Relaxed structures from a DFT study of an N vacancy near the interface of Al2O3 on GaN(0001)

They can include metastable forms and reference structures, such as a clean host or a free molecule. Learned potentials proposed many of the starting structures, and made any amorphous part.

A reaction's end (Al52Ga75H5N74O79, charge +2), relaxed in r2SCAN:
285
Lattice="11.4785 0 0 -0.4415 11.47 0 -0.3313 -0.3754 23.6772" pbc="T T T"
N 0.788 10.073 0.036
N 2.501 4.004 0.09
N 10.971 4.794 0.099
N 6.966 8.538 0.148
N 6.543 0.173 0.227
N 0.375 1.654 0.168
N 8.782 2.461 0.169
N 4.741 6.263 0.169
N 1.692 7.07 0.246
N 3.909 9.37 0.185
N 10.036 7.806 0.288
N 9.157 10.881 0.278
Ga 5.137 1.447 0.687
Ga 2.189 2.182 0.715
Ga 2.538 10.613 0.749
Ga 10.669 3.028 0.781
Ga 4.258 4.496 0.781
Ga 1.237 5.269 0.81
Ga 9.574 5.974 0.797
Ga 6.545 6.736 0.771
Ga 3.483 7.586 0.824
Ga 0.337 8.346 0.838
Ga 5.668 9.809 0.834
Ga 10.974 11.313 0.805
Ga 8.292 0.655 0.884
Ga 8.686 9.062 0.889
H 8.591 2.982 1.04
N 5.217 1.459 2.662
N 2.115 2.201 2.675
N 10.493 2.974 2.707
N 4.347 4.477 2.724
N 1.243 5.259 2.744
N 9.594 5.978 2.74
N 6.559 6.73 2.724
N 2.551 10.625 2.709
N 10.957 11.372 2.737
N 8.289 0.73 2.787
N 3.45 7.558 2.755
N 0.352 8.318 2.767
N 8.727 9.093 2.804
N 5.665 9.841 2.762
Ga 6.514 0.173 3.389
Ga 3.44 0.938 3.36
Ga 0.359 1.683 3.382
Ga 8.698 2.53 3.436
Ga 5.695 3.221 3.367
Ga 2.563 3.967 3.382
Ga 10.958 4.75 3.404
Ga 7.843 5.421 3.399
Ga 4.774 6.272 3.374
Ga 1.683 7.045 3.407
Ga 10.054 7.791 3.397
Ga 6.972 8.544 3.415
Ga 3.877 9.354 3.384
Ga 0.803 10.104 3.411
Ga 9.191 10.886 3.418
N 6.528 0.173 5.321
N 3.436 0.933 5.304
N 0.355 1.688 5.322
N 5.663 3.218 5.307
N 2.552 3.977 5.324
N 10.953 4.741 5.342
N 7.857 5.5 5.331
N 4.768 6.285 5.313
N 1.672 7.037 5.343
N 10.068 7.795 5.336
N 6.974 8.574 5.345
N 3.874 9.352 5.324
N 0.79 10.101 5.346
N 9.192 10.875 5.349
N 8.753 2.465 5.357
Ga 4.323 4.498 5.943
Ga -0.079 -0.092 6.009
Ga 8.296 0.666 5.986
Ga 5.195 1.435 5.968
Ga 2.115 2.195 5.99
Ga 10.529 2.959 6.007
Ga 7.417 3.731 5.999
Ga 1.237 5.257 6.003
Ga 9.625 6.017 5.984
Ga 6.536 6.788 5.967
Ga 3.439 7.564 5.964
Ga 0.351 8.315 5.997
Ga 8.753 9.081 5.985
Ga 5.642 9.858 5.972
Ga 2.552 10.622 5.986
N 8.3 0.663 7.923
N 5.183 1.445 7.902
N 2.104 2.195 7.939
N 7.423 3.732 7.926
N 4.322 4.505 7.875
N 9.615 6.015 7.922
N 6.549 6.807 7.899
N 3.433 7.569 7.903
N 0.353 8.309 7.942
N 8.773 9.086 7.925
N 5.64 9.875 7.909
N 2.54 10.625 7.926
N -0.067 -0.099 7.954
N 10.528 2.946 7.952
N 1.225 5.254 7.962
Ga 5.639 3.228 8.522
Ga 4.775 6.297 8.498
Ga 6.986 8.611 8.524
Ga 3.869 9.359 8.549
Ga 6.519 0.196 8.568
Ga 3.429 0.926 8.597
Ga 0.36 1.663 8.645
Ga 8.747 2.443 8.561
Ga 2.578 3.972 8.555
Ga 10.913 4.745 8.592
Ga 7.851 5.525 8.573
Ga 1.684 7.053 8.583
Ga 10.074 7.785 8.594
Ga 0.798 10.079 8.623
Ga 9.202 10.874 8.589
N 5.637 3.252 10.439
N 4.785 6.32 10.414
N 6.997 8.66 10.45
N 6.496 0.245 10.509
N 3.404 0.926 10.547
N 8.746 2.448 10.491
N 2.606 3.971 10.511
N 7.82 5.531 10.525
N 10.076 7.753 10.542
N 3.858 9.374 10.486
N 9.223 10.887 10.53
N 0.355 1.637 10.635
N 10.882 4.743 10.559
N 1.701 7.029 10.561
N 0.807 10.021 10.583
Ga 1.231 5.216 11.004
Ga 10.482 2.927 11.145
Ga 7.399 3.718 11.056
Ga 4.382 4.557 11.071
Ga 6.515 6.864 11.074
Ga 3.493 7.585 11.09
Ga 8.779 9.11 11.092
Ga 5.641 9.917 11.059
Ga 8.286 0.665 11.189
Ga 5.155 1.517 11.174
Ga 2.131 2.213 11.222
Ga 2.543 10.614 11.214
Ga 9.541 6.021 11.274
Ga 0.345 8.24 11.251
Ga -0.506 11.274 11.302
H 8.321 0.616 12.724
O 1.11 5.037 12.836
O 6.582 7.382 12.837
O 4.809 1.93 12.945
O 7.324 3.376 12.88
O 4.777 4.783 12.91
O 3.874 7.499 12.893
O 9.076 8.973 12.922
O 5.349 9.985 12.874
O 1.825 2.463 13.066
O 10.396 3.012 13.081
O 9.033 6.14 13.127
O -0.247 10.73 13.1
O 2.563 10.856 13.1
O 0.228 7.875 13.162
Al 5.603 3.316 13.727
Al 8.14 7.682 13.655
Al 0.5 3.607 13.788
Al 5.291 8.37 13.799
Al 8.737 2.904 13.877
Al 4.018 6.056 13.921
Al 0.84 6.395 13.922
Al 4.184 10.882 13.916
Al 10.572 9.219 14.058
Al 1.131 11.169 14.305
Al 2.813 2.427 14.554
O 8.65 1.347 14.772
O -0.295 5.255 14.815
O 2.414 6.21 14.77
Al 9.339 5.742 14.892
O 6.961 8.62 14.857
O 5.522 0.461 15.01
O 4.092 3.627 14.978
O 4.242 9.413 14.961
O 5.076 6.848 15.066
O 9.654 7.626 15.098
O 0.39 0.806 15.184
O 3.007 0.776 15.248
O 6.629 2.988 15.225
O 8.985 4.018 15.185
O 0.717 9.661 15.237
O 9.437 10.24 15.222
Al 10.123 0.493 15.387
O 1.318 3.177 15.392
Al 7.007 1.187 15.58
O 7.538 5.949 15.648
Al 7.948 9.645 15.942
Al 6.496 7.316 16.116
Al 7.464 4.228 16.266
Al 4.486 0.84 16.479
Al 2.406 6.488 16.515
Al 0.589 1.963 16.635
Al -0.167 5.029 16.606
Al 4.058 9.151 16.644
O 7.259 11.106 16.569
Al 4.34 3.977 16.696
O 10.306 1.366 16.909
O 2.564 8.218 16.859
Al 0.985 9.151 16.889
O 9.737 5.831 16.964
O 0.757 6.415 16.977
Al 9.627 7.62 16.985
O 7.977 8.282 17.091
O 6.128 1.45 17.2
O 3.804 2.383 17.253
O 5.916 4.542 17.334
O 5.323 8.061 17.346
O 3.247 5.226 17.42
O 10.785 8.895 17.435
O 3.967 10.751 17.448
O -0.105 3.519 17.521
O 8.486 3.829 17.775
Al 9.558 2.477 18.029
Al 7.134 0.387 18.069
O 1.503 1.427 18.149
O 1.562 9.881 18.483
Al 9.072 5.383 18.662
O 8.442 1.233 18.82
Al 3.176 2.287 18.883
O 9.698 7.239 19.014
Al 5.88 4.656 19.125
Al 5.063 7.686 19.054
Al 10.256 9.294 19.106
Al 1.515 -0.021 19.225
O 2.11 3.7 19.315
Al 2.916 5.332 19.346
Al 4.072 10.661 19.331
O 5.891 10.831 19.263
O -0.642 11.022 19.3
Al 0.287 3.472 19.387
O 4.649 6.014 19.427
O 3.746 8.823 19.435
O 8.671 10.147 19.382
O 10.53 2.203 19.546
O 10.695 4.967 19.483
O 1.683 6.658 19.487
O 3.374 0.606 19.592
O 4.84 3.257 19.644
Al 1.943 8.461 19.649
Al 9.845 0.493 19.652
O 7.518 5.23 19.668
Al -0.185 6.686 19.796
O 6.484 8.11 19.94
Al 7.09 9.705 19.858
O 0.113 8.525 20.08
O 1.555 -0.268 21.148
O 0.536 3.618 21.311
O 3.057 5.107 21.298
O 3.977 10.648 21.327
O 9.31 0.653 21.434
Al 5.109 2.998 21.435
O 3.356 2.286 21.515
Al 7.61 5.205 21.522
O 2.038 8.669 21.473
O 6.787 2.381 21.647
O 9.003 3.916 21.551
O 5.797 4.804 21.554
O 10.816 6.359 21.56
O 7.216 9.784 21.638
Al 3.145 0.455 21.668
O 8.031 6.957 21.697
O 10.019 9.275 21.747
Al 8.495 2.206 21.799
O 4.822 7.658 21.751
Al 0.47 9.589 21.759
Al 2.216 3.646 21.881
Al 10.65 4.577 21.883
Al 6.62 8.087 21.881
Al 4.457 5.923 21.979
Al 3.662 9.025 22.003
Al 9.64 7.542 22.138
Al 8.753 10.473 22.136
H 0.046 1.262 22.824
H 6.245 -0.262 22.885
H 1.355 6.728 22.903
N 3.088 0.496 23.649
N 5.071 2.833 23.601
Ga 6.807 3.398 23.552
N 7.531 5.117 23.647
